Computed values

Crystal & Case & Functional & Remark & Result \\
\hline
freestanding (-101)-oriented monoclinic HfO2 (P21/c) thin film with a thickness of 8 cation layers & +3% in-plane biaxial strain, unpassivated & HSE06 on r2SCAN+rVV10 geometries & not checked against measurements; the k-mesh can miss a band edge & mean ionization potential (IP) of the top and bottom surfaces 7.23 eV; electron affinity E_vac − EC (avg. of both sides) 1.56 eV; computed E_gap (counting any surface states) 5.7 eV \\
free-standing ZrO2 slab (parent phase: tetragonal P42/nmc, orientation: (110), cation layers: 6) & 1 oxygen per 26 Å² of each face exchanged for 2 chlorine apiece, indices for lattice parameters 3.6, 3.6 and 5.2 Å & one-shot HSE06 on r2SCAN+rVV10 orbitals and geometries & not checked against measurements; it may have no barrier to the lower form; only metastable; the k-mesh can miss a band edge & IE (higher-E_vac face) 8.39 eV; IP (surface with the lower vacuum level) 8.36 eV; electron affinity of the surface with the higher vacuum level 3.98 eV; electron affinity (EA) on the lower-vacuum-level side 3.95 eV; computed E_gap (counting any surface states) 4.4 eV \\
4-cation-layer rutile (P42/mnm) TiO2(110) slab in vacuum & 2×1 slab model with a 38 Å² cross section, 2 H2O added to each of its two faces & one-shot HSE06 on r2SCAN+rVV10 orbitals and geometries & not checked against measurements; sensitive to the arrangement of H; the k-mesh can miss a band edge & mean ionization potential (IP) of the top and bottom surfaces 7.11 eV \\
vacuum-separated Hf0.5Zr0.5O2 (100) slab containing 6 cation planes and constructed from the non-centrosymmetric orthorhombic structure (space group Pca2_1) & polar axis c, Hf and Zr in alternate planes, 1×2 cell, bare, doped with 1 La for Hf and 1 interstitial H per 51 Å² cell, dopants in the outermost cation layer at the face with the lower vacuum level before doping & r2SCAN+rVV10 & not checked against measurements; the doped film is only metastable; the k-mesh can miss a band edge & ionisation energy (face with the higher vacuum level before doping) 7.59 eV; ionisation energy (face with the lower vacuum level before doping) 6.39 eV; electron affinity (face with the higher vacuum level before doping) 3.44 eV; electron affinity (face with the lower vacuum level before doping) 2.24 eV; computed E_gap (counting any surface states) 4.2 eV \\
unsupported 6-cation-layer Hf0.5Zr0.5O2 (100) slab cleaved from the antipolar Pbca phase & -3% equibiaxial strain, adsorbate-free, plane-by-plane Hf/Zr alternation, hkl relative to a 10.0 × 5.2 × 5.1 Å cell & one-shot HSE06 on r2SCAN+rVV10 orbitals and geometries & not checked against measurements; it may have no barrier to the lower form; only metastable; the k-mesh can miss a band edge & mean ionization potential (IP) of the top and bottom surfaces 8.42 eV; electron affinity E_vac − EC (avg. of both sides) 3.12 eV; computed E_gap (counting any surface states) 5.3 eV \\
unsupported (11-20) slab of corundum-type α-Al2O3 (space group R-3c) containing 3 cation layers & indices in the a, b, c = 4.8, 4.8, 13.0 Å setting, adsorbate-free & one-shot HSE06 on r2SCAN+rVV10 orbitals and geometries & not checked against measurements; it may have no barrier to the lower form; only metastable; the k-mesh can miss a band edge & mean ionization potential (IP) of the top and bottom surfaces 8.08 eV; electron affinity E_vac − EC (avg. of both sides) 3.14 eV; computed E_gap (counting any surface states) 4.9 eV \\
freestanding (-111)-oriented monoclinic HfO2 (P21/c) thin film with a thickness of 6 cation layers & Al-doped in the top cation layer, 2 Al on Hf sites and 1 oxygen vacancy per 44 Å², unpassivated & one-shot HSE06 on r2SCAN+rVV10 orbitals and geometries & not checked against measurements; the k-mesh can miss a band edge & ionization energy (IE) on the side nearer the dopant atoms 7.77 eV; ionization energy at the surface far from the dopants 7.59 eV; electron affinity (E_vac − EC), near-dopant face 2.37 eV; E_vac − E_CBM at the far surface 2.20 eV; computed E_gap (counting any surface states) 5.4 eV \\
freestanding (-111)-oriented monoclinic HfO2 (P21/c) thin film with a thickness of 6 cation layers & In-doped in the top cation layer, 2 In on Hf sites and 1 oxygen vacancy per 44 Å², unpassivated & r2SCAN+rVV10 & not checked against measurements; the k-mesh can miss a band edge & ionization energy (IE) on the side nearer the dopant atoms 6.22 eV; ionization energy at the surface far from the dopants 6.84 eV; electron affinity (E_vac − EC), near-dopant face 3.33 eV; E_vac − E_CBM at the far surface 3.95 eV; computed E_gap (counting any surface states) 2.9 eV \\
freestanding (-111)-oriented monoclinic HfO2 (P21/c) thin film with a thickness of 6 cation layers & scandium doping in the innermost layers, 2 Sc in place of Hf plus 1 O vacancy per 44 Å², bare surfaces & one-shot HSE06 on r2SCAN+rVV10 orbitals and geometries & not checked against measurements; the k-mesh can miss a band edge & IE (higher-E_vac face) 7.60 eV; IP (surface with the lower vacuum level) 7.47 eV; electron affinity of the surface with the higher vacuum level 2.75 eV; electron affinity (EA) on the lower-vacuum-level side 2.62 eV; computed E_gap (counting any surface states) 4.8 eV \\
free-standing wz-ZnO(10-10) (bulk space group P6_3mc, thickness of 5 cation layers) & zero adsorbate coverage & one-shot HSE06 on r2SCAN+rVV10 orbitals and geometries & this method missed its lab check; the k-mesh can miss a band edge & average bulk-referenced IP of the two surfaces 7.33 eV \\